Calculated properties

Calculations on Ag_Rh in monoclinic IrRh2Co4 [#12] (1 out of 10) with DFT-PBEsol yield a unit-cell parameter a of 8.537 angstrom, a lattice parameter b of 2.613 angstrom, a c lattice constant of 7.598 angstrom, an average of the 12 shortest interatomic distances from the doping site of 2.630 angstrom and a change in average atomic volume of 0.766 %.
Calculations on Sb substituting for Sn in Ba3Pt4Sn4 [I-43m] (12.5% Sb) with DFT-PBEsol yield a unit-cell parameter a of 8.381 angstrom, an average of the 4 shortest interatomic distances from the doping site of 2.674 angstrom and a change in average atomic volume of 0.021 %.
Calculations on Ga_Ge in monoclinic Na2GeS3 [#14] (12.5% Ga doping) with DFT-r2SCAN yield a unit-cell parameter a of 6.924 angstrom, a lattice parameter b of 15.27 angstrom, a c lattice constant of 5.823 angstrom, an average of the 4 shortest interatomic distances from the doping site of 2.272 angstrom and a change in average atomic volume of -0.007 %.
Calculations on a (110)-oriented film of Mg4ZnGa (ca. 12 Å thick) with DFT-PBEsol yield a unit-cell parameter a of 4.560 angstrom, a lattice parameter b of 11.28 angstrom, an average nearest-neighbor distance ⟨dNN⟩ of 2.845 angstrom and a z_max − z_min of the atomic positions of 9.216 angstrom.
Calculations on N substituting for P (site 1 of 2) in Ga4P2AsSb [P2221] (1 in 8) with DFT-r2SCAN yield a unit-cell parameter a of 5.639 angstrom, a lattice parameter b of 11.17 angstrom, a c lattice constant of 5.621 angstrom, an average of the 4 shortest interatomic distances from the doping site of 2.069 angstrom and a change in average atomic volume of -3.108 %.
Calculations on Te substituting for S (site 3 of 3) in AgCd2GaS4 [Pmn21] (1 in 16) with DFT-HSE06 yield a unit-cell parameter a of 8.264 angstrom, a lattice parameter b of 7.000 angstrom, a c lattice constant of 6.686 angstrom, an average of the 4 shortest interatomic distances from the doping site of 2.733 angstrom and a change in average atomic volume of 2.117 %.
With DFT-r2SCAN, we obtain for MgCd3STe3 [P3m1] a unit-cell parameter a of 4.487 angstrom and a c lattice constant of 14.71 angstrom.
With DFT-r2SCAN, we obtain for Re_Mn in tetragonal SrMnP [#129] (1 out of 8) (remark: doubtful) a unit-cell parameter a of 3.819 angstrom, a c lattice constant of 9.557 angstrom, an average of the 4 shortest interatomic distances from the doping site of 2.362 angstrom and a change in average atomic volume of 3.014 %.
Calculations on Ga_In (site 1 of 6) in rhombohedral In6AlP6As [#160] (1 out of 18) with DFT-r2SCAN yield a unit-cell parameter a of 4.135 angstrom, a c lattice constant of 71.03 angstrom, an average of the 4 shortest interatomic distances from the doping site of 2.396 angstrom and a change in average atomic volume of -1.127 %.
With DFT-r2SCAN, we obtain for hexagonal Ca2PdCuP2 [#187] a unit-cell parameter a of 4.035 angstrom and a c lattice constant of 8.173 angstrom.
With DFT-PBEsol, we obtain for Pt_Ir (site 2 of 2) in tetragonal TiCrIr6 [#123] (1 out of 24) a unit-cell parameter a of 5.386 angstrom, a c lattice constant of 3.803 angstrom, an average of the 12 shortest interatomic distances from the doping site of 2.709 angstrom and a change in average atomic volume of 0.223 %.
Calculations on N_C in orthorhombic LuB2C [#55] (1 out of 8) with DFT-r2SCAN yield a unit-cell parameter a of 6.662 angstrom, a lattice parameter b of 6.723 angstrom, a c lattice constant of 3.592 angstrom, an average of the 3 shortest interatomic distances from the doping site of 1.586 angstrom and a change in average atomic volume of -0.254 %.
Calculations on monoclinic Ba4Ag2O [#11] with DFT-r2SCAN yield a unit-cell parameter a of 7.766 angstrom, a lattice parameter b of 8.071 angstrom, a c lattice constant of 9.289 angstrom, a mass density of 4.658 g cm⁻³, an average nearest-neighbor distance ⟨dNN⟩ of 2.763 angstrom and an angle between the a and c axes of the conventional cell of 107.0 degrees.
With DFT-r2SCAN, we obtain for In_Ga in orthorhombic GaAl3P2Sb2 [#38] (1 out of 4) a unit-cell parameter a of 4.123 angstrom, a lattice parameter b of 8.257 angstrom, a c lattice constant of 11.71 angstrom, an average of the 4 shortest interatomic distances from the doping site of 2.666 angstrom and a change in average atomic volume of 1.348 %.
With DFT-r2SCAN, we obtain for In substituting for Ga (6-fold site) in Ga2O3 [P63/mmc] (1 in 16) a unit-cell parameter a of 3.177 angstrom, a c lattice constant of 11.91 angstrom, an average of the 6 shortest interatomic distances from the doping site of 2.186 angstrom and a change in average atomic volume of 1.429 %.
Calculations on CrRh7 [Fm-3m] with DFT-PBEsol yield a unit-cell parameter a of 7.528 angstrom.
With DFT-r2SCAN, we obtain for F substituting for O (site 1 of 2) in BaO2 [Cmce] (1 in 16) a unit-cell parameter a of 13.60 angstrom, a lattice parameter b of 8.174 angstrom, a c lattice constant of 7.951 angstrom, an average distance from the dopant site to its nearest neighbor of 2.542 angstrom and a change in average atomic volume of 4.104 %.
Calculations on tetragonal CdHgZn2Se4 [#111] with DFT-PBEsol yield a unit-cell parameter a of 5.835 angstrom and a c lattice constant of 5.934 angstrom.
With DFT-HSE06, we obtain for rhombohedral BaSrBiAt [#160] a unit-cell parameter a of 5.058 angstrom and a c lattice constant of 24.82 angstrom.
Calculations on As_Sn in tetragonal Mg6GaSn [#123] (1 out of 8) with DFT-r2SCAN yield a unit-cell parameter a of 4.371 angstrom, a c lattice constant of 8.782 angstrom, an average of the 12 shortest interatomic distances from the doping site of 3.113 angstrom and a change in average atomic volume of -0.740 %.
With r2SCAN+D3(BJ), we obtain for monoclinic Bi2Sb2Se3Te3 [#12] a unit-cell parameter a of 7.297 angstrom, a lattice parameter b of 4.213 angstrom and a c lattice constant of 20.22 angstrom.
Calculations on Cl substituting for F in NaLi2MoF6 [R-3] (1 in 24) with DFT-HSE06 yield a unit-cell parameter a of 5.380 angstrom, a c lattice constant of 15.00 angstrom, an average of the 4 shortest interatomic distances from the doping site of 2.571 angstrom and a change in average atomic volume of 3.379 %.
Calculations on Bi_Sb in trigonal Pd2SbTe3 [#147] (1 out of 6) with DFT-r2SCAN yield a unit-cell parameter a of 8.140 angstrom, a c lattice constant of 5.181 angstrom, an average of the 3 shortest interatomic distances from the doping site of 2.832 angstrom and a change in average atomic volume of 0.623 %.
With DFT-r2SCAN, we obtain for Mg2Cd3Te5 [R3m] a unit-cell parameter a of 4.614 angstrom, a c lattice constant of 56.36 angstrom, a mass density of 4.910 g cm⁻³, an average nearest-neighbor distance ⟨dNN⟩ of 2.814 angstrom and a shortest nearest-neighbor distance of 2.797 angstrom.